crystal, space group, case, method, remark, result
an antiparallel bilayer of CdI2-type ZnBr2 on ZrS2 in AbC BaC stacking, -, "sites lettered from the bottom, anions in capitals, strained to a common lattice", optB86b-vdW, not checked against measurements, electrostatic potential difference (vacuum above minus vacuum below) 71.1 mV; in-plane rigid-layer mode frequency 13.2 1/cm; wavenumber of the rigid-layer breathing mode 33.7 1/cm
low-cristobalite SiO2(101) carrying 4.9 single silanol (≡Si–OH) sites per nm², -, "etch step (*NH)SiF(CH3)2 + HCl(g) → *NH2 + SiClF(CH3)2(g) (HCl breaking the last Si-N back bond), 1.63 nm² cell", r²SCAN+rVV10, -, bond length d_N–H in the product for the bond formed in the reaction 1.01 Å
"the transition state in the aqueous cleavage of the Ge-Si bond of Ge(OH)-Si at a corner of a ten-atom cage cut from silicon and capped with H, as on a (111) face, with Si elsewhere (a cluster model of SiGe) by HF2⁻", -, "3 further explicit waters, etchant at 1 mol/L, direct path with no adduct; at this point: Ge-F forms, Ge-Si breaks and 2 H transfers", ωB97M-V/SMD//B3LYP-D4, -, "net atomic charge of the germanium centre from intrinsic atomic orbitals 0.89 e; IAO charge on the leaving Si -0.20 e; WBI(Ge–F, forming) 0.60"
OsSi, Pm-3m, "free-standing 0.42 nm thick (110) film, 2 atomic layers, 300 K, current along [001]", PBEsol on rescaled r²SCAN geometries, not checked against measurements, ballistic Landauer conductance per width 5.49 G₀/nm; ballistic conductance per unit cross-sectional area 1.02 ×10¹⁵ S/m²; Sharvin conductance per unit area relative to the bulk value 2.30; conductivity relative to bulk at the same constant relaxation time 0.895
Al0.25Ga0.75N with Si3N4 films on its polar faces, -, N atom (bonded to 4 Si at 1.69 to 1.85 Å; 4.3 Å from the defect's centre; 3.4 Å into the amorphous Si3N4 from the interface at the N face (000-1) of Al0.25Ga0.75N) at an N vacancy (charge +3; 0.8 Å into the Al0.25Ga0.75N from the interface at the N face (000-1) of Al0.25Ga0.75N) in a stack, r²SCAN ΔSCF on HSE06 geometries, atoms' shifts narrowly missed their lab check; one small model of the interface, N 1s core-level shift (CLS) referenced to the same atom in the defect-free cell 1.99 eV
glassy AlOF, -, "ligand transfer F* + Si(CH3)3(NMe2) → NMe2* + SiF(CH3)3, which hands NMe2 to a top Al atom (originally bonded to 4 F and 2 O), 1.39 nm² cell", HSE06-D3(BJ)//r²SCAN+rVV10, r2SCAN+rVV10 missed its lab check on barriers; a lower path may exist; one site of one small amorphous model; the starting site has a lower form, "intrinsic barrier from the adsorbed state 1.80 eV; TS energy relative to separated reactants 0.97 eV; reverse reaction barrier with the products still adsorbed 2.56 eV; overall energy barrier, desorption included (largest energy rise from any state to any later state) 1.80 eV"
an O vacancy with added 2 H near the interface of Al2O3 on Ga-terminated GaAs(001), -, "0.1 Å into the amorphous Al2O3 from interface 1, the upper cation-terminated (001) face of GaAs against Al2O3", hybrid DFT (HSE06), one site in one model, "total spin moment in charge state +1 1 μ_B; Hirshfeld spin population of the most spin-polarized atom, Ga, charge state +1 0.38 μ_B"
"initially bare rutile TiO2(110), after adsorbing 3.5 HBr per nm²", -, "removal of one surface atom as H2O(g), 1.15 nm² cell", rev-vdW-DF2//r²SCAN+rVV10, "not checked against measurements; a rebuilt layer, which a real surface needn't reach; an upper bound; sensitive to the slab's thickness", "lowest-energy removal cost among the sites examined, any ligands taken off the surface 1.29 eV"
the reaction SiH2I2* → SiH2I* + I* on Ni-terminated δ-Ni2Si(100) (axes b < a < c) precovered with 13.4 Si per nm², -, 1.05 nm² cell, rev-vdW-DF2, the surface itself rearranges; the saddle is mainly another motion than the bond's breaking, "d(Si–I) at the transition state for the bond being cleaved 2.59 Å; imaginary frequency of the transition state (magnitude, rigid slab) 19 1/cm; q_Bader(ads) at the TS -0.18 e; E_ZPE(TS) − E_ZPE(IS) -0.04 eV"
"amorphous mixed oxide of indium, gallium and zinc in the atomic proportions 2:1:2", -, "Zn atom (bonded to 4 O; 2.53 Å from the defect) at interstitial H (charge +1; as a hydroxyl; nearest metals Zn at 2.5 Å, In at 2.7 Å, Zn at 2.7 Å, In at 2.8 Å and In at 3.5 Å)", DFT (r2SCAN), "not checked against measurements; a learned potential made the glass; includes a lasting rearrangement of the glass; without the cell's charged background, about 0.2 eV higher per unit of positive charge; with the core hole its sign may differ", "initial-state chemical shift of the Zn 1s binding energy from its mean in the defect-free film -0.09 eV; Zn 1s binding energy shift without final-state effects, relative to the same atom in the absence of the defect -0.13 eV"
zinc-blende gallium(III) arsenide, -, "W interstitial defect, net spin 2 μB at charge +2 and 1 μB at charge +1", DD-r²SCAN, such values missed their lab check, "reorganization energy in charge state +2, from the optimized geometry of charge state +1 0.17 eV; dimensionless Huang–Rhys coupling constant S for the defect relaxing in charge state +2 from its charge +1 geometry 14; effective phonon energy at charge +2, +2/+1 configuration coordinate 12 meV; reorganization energy in charge state +1, from the optimized geometry of charge state +2 0.17 eV; dimensionless Huang–Rhys coupling constant S for the defect relaxing in charge state +1 from its charge +2 geometry 12; effective phonon energy at charge +1, +2/+1 configuration coordinate 13 meV"
adsorbed SiH3SiHSiH3 on the Si-terminated (111) surface of C54-phase TiSi2 at a N(CH3)2 precoverage of 3.7 nm⁻², -, 1.36 nm² cell, RPBE//rev-vdW-DF2, "the same calculation in rev-vdW-DF2 missed its lab check on clean surfaces; the surface itself rearranges; the layer rearranges into a higher form than its reference, and a lower one may exist", ΔE_form (ref. SiH4(g) and H2(g)) 1.84 eV; coverage-induced change in adsorption energy from the clean surface (positive if weaker) 1.58 eV